Calculated properties

HISS predicts that the (100) facet of potassium tin tribromide (KSnBr3) [Cmcm] (8.6 Å thin film) has a calculated direct gap E_g,dir of 3.125 eV.